Computed values

- Cu(111) (bare) versus the hydroxylated monoclinic ZrO$_{2}$($\bar{1}$11) surface (4.5 bridging OH groups per nm²), initial uptake of dichlorobis(cyclopentadienyl)hafnium with no inhibitor, precursor supplied at 10 Pa: transition-state theory on rev-vdW-DF2//r2SCAN+rVV10 (no better than guessing on published processes) (remark: this method missed its lab check on sticking probabilities; first steps on ideal surfaces, not a film's selectivity; the limits are for a further step that takes 1 s or no time; this approach missed its lab check on selectivity; uptake on Cu(111) may be too high; uptake on ZrO2 may be too high) upper bound of log_10(r_Cu(111)/r_ZrO$_{2}$), r = uptake rate, at 250 °C -1.5, upper bound of log_10(r_Cu(111)/r_ZrO$_{2}$), r = uptake rate, at 350 °C -1.3